Computed values

Within r2SCAN, the Cu_i–B_Si complex in diamond cubic Si (charge 0, C3v symmetry, local vibrational mode: the only one found about its light atoms) (remark: further local modes may be missing) is found to have an isotope shift of the harmonic wavenumber (¹⁰B in place of ¹¹B at the defect's B) of 30.1 cm-1 and an isotope shift of the harmonic wavenumber (³⁰Si in place of ²⁸Si at a Si 2.06 Å from the defect's B) of -2.1 cm-1.

Within r2SCAN, the O_i–P_Si complex in 4H-SiC (space group P63mc) (4H polytype, charge +1, C1 symmetry, local vibrational mode: the highest of 3 found about its light atoms, an asymmetric C-O-Si stretch) (remark: the defect has a further local mode, which wasn't calculated) is found to have an isotope shift of the harmonic wavenumber (¹⁸O in place of ¹⁶O at the defect's O) of -42.1 cm-1 and an isotope shift of the harmonic wavenumber (¹³C in place of ¹²C at a C 1.40 Å from the defect's O) of -16.9 cm-1.

Within r2SCAN, the H_i–H_i complex in α-Al2O3 (charge +2, C1 symmetry, local vibrational mode: the 4th highest of 6, a bend or wag of H across its bond to O) is found to have an isotope shift of the harmonic wavenumber (D in place of H at both of the defect's H) of -324.1 cm-1, a harmonic H/D wavenumber ratio (D in place of H at both of the defect's H) of 1.351 and an isotope shift of the harmonic wavenumber (¹⁸O in place of ¹⁶O at an O 0.99 Å from the defect's H) of -2.1 cm-1.

Within r2SCAN, C on O's site next to Sr on Hf's site in monoclinic HfO2 (space group P21/c) (charge +2, at a 3-fold site of O, C1 symmetry, local vibrational mode: the 3rd highest of 3, mostly of atoms other than the defect's C) (remark: its lab check passed, but had no case like this; may lie within the host's longitudinal optical band) is found to have an isotope shift of the harmonic wavenumber (¹³C in place of ¹²C at the defect's C) of -3.5 cm-1.